Simulation summary

formula & system & method & remark & log10(net TOF / s⁻¹) at 150 °C, without competing reactions & log10(net TOF / s⁻¹) at 250 °C, without competing reactions & log10(net TOF / s⁻¹) at 350 °C, without competing reactions \\
\hline
bare Cu(111) & reaction SiH3(NiPr2) → C6H16NSi* + H* (by C-H scission; SiH3(NiPr2) = (diisopropylamino)silane) at a full inhibitor layer of butanethiol (bound by BuSH → C4H9S* + ½ H2; 6.1 per nm²), less one molecule per cell,, 1.48 nm² cell, gas at 10 Pa & transition-state theory on rev-vdW-DF2//r2SCAN+rVV10 & not checked against measurements; a by-product's leaving isn't counted; assumes that the H is carried off; other bonds change too; with estimated vibrations & -30.2 & -24.7 & -20.9 \\
methyl-terminated amorphous SiO$_{2}$ with residual OH (2.8 Si-CH$_{3}$ and 1.4 OH per nm²), a model of SiOCH & reaction O-H* + Ru(dmpd)2 → O-Ru(dmpd)* + Hdmpd (Ru(dmpd)2 = bis(2,4-dimethylpentadienyl)ruthenium) at a full inhibitor layer of bis(dimethylamino)dimethylsilane (bound by SiMe2(NMe2)2 + H* → SiC4H12N* + C2H7N; 0.7 per nm²), 1.45 nm² supercell, gas pressure 10 Pa & transition-state theory on HSE06-D3(BJ)//r2SCAN+rVV10 & not checked against measurements; a higher saddle may lie on the way; from a constrained structure, not a true saddle; one patch of a glass that a learned potential made; the slab may have a lower form; the true top may be higher; with estimated vibrations & -27.5 & -22.4 & -18.9 \\
a-Si$_{3}$N$_{4}$ with 4.3 NH$_{2}$/nm² and 4.3 NH/nm² & reaction Mo(CO)6 → Mo(CO)5* + CO at a full inhibitor layer of butanal (bound by butanal → C4H8O*; 0.9 per nm²), 1.16 nm² supercell, gas pressure 10 Pa & transition-state theory on r2SCAN+rVV10 & not checked against measurements; its edge-sharing tetrahedra may be unusually reactive; one patch of a glass that a learned potential made; the slab has a lower form; with estimated vibrations & -8.0 & -6.6 & -5.5 \\
TiN (100), bare & reaction [C6H5S]* + Ru(EtCp)2 → EtCp* + [C6H5S]Ru(EtCp) (Ru(EtCp)2 = bis(ethylcyclopentadienyl)ruthenium) at a full inhibitor layer of benzenethiol (bound by PhSH → C6H5S* + ½ H2; 2.8 per nm²), 1.78 nm² supercell, gas pressure 10 Pa & transition-state theory on optB88-vdW//r2SCAN+rVV10 & not checked against measurements; from a constrained structure, not a true saddle; the constraint may raise the top; the products lie above the transition state; with estimated vibrations & -27.3 & -21.5 & -17.6 \\